Q: What does PET-OMat-S (machine-learned potential) give for AlGa3P2As2 (space group R3m) (remark: doubtful: the cell and its end members may not have kept one structure)?
A: The energy of mixing from Al2PAs and Ga2PAs in the R3m structure is 4.251 meV/atom.

Q: What does GFN1-xTB (tight binding) give for GaAl3P2As2 (space group R3m, no. 160) (remark: doubtful: the cell and its end members may not have kept one structure)?
A: The energy of mixing from Al2PAs and Ga2PAs in the R3m structure is -18.23 meV/atom.